1. HfMo2O8 (space group Pmn21): SevenNet-0+D3(BJ) (machine-learned potential) polycrystalline shear modulus in the Voigt-Reuss-Hill approximation 22.14 GPa, Hill Young's modulus EH 58.49 GPa, maximum zone-centre vibrational frequency of the computational cell 975.7 cm⁻¹, polycrystalline Poisson's ratio ν (Hill average) 0.321, polycrystalline longitudinal elastic wave velocity vl 4.513 km s⁻¹, vt (polycrystal) 2.317 km s⁻¹
2. Ru1 V7 (space group Im-3m): r²SCAN average DOS within approximately ±0.4 eV of the Fermi level 1.284 states/eV per atom
3. As2 Ga1 K2 Li1(110) surface (space group Cmce), 14.4 Å film: r²SCAN electron affinity χ 2.2 eV
4. orthorhombic lanthanum yttrium oxide: HSE06 calculated Eg (direct) 6.351 eV
5. In4Bi (space group C2/m), (010) surface, 9.4 Å film: rMS-RPBEl (remark: doubtful: it includes the strain energy of another functional's geometry) specific surface energy 0.3 J/m^2
6. titanium trialuminide (space group Fmmm): r²SCAN length of lattice vector a 5.406 Å, cell parameter along the b axis 5.407 Å, lattice parameter c 8.566 Å, density 3.417 g/cm^3, mean nearest-neighbour (NN) spacing 2.703 Å, average distance from Ti to its 12 nearest neighbors 2.815 Å [observed: TiAl3 (I4/mmm): density 3.3 g/cm³]
7. In1 Pd4 Sr1 (space group F-43m), Au_Pd defect, 1 in 16: PET-OMat-S (machine-learned potential) substitutional energy -0.2 eV
8. Ge1 Ru1 Ta1 (space group P-6m2), v_Ta⁰ defect, 36-atom cell: r²SCAN mean radial displacement of the defect's first coordination shell (positive outward) -0.041 Å, largest host-atom relaxation distance 0.133 Å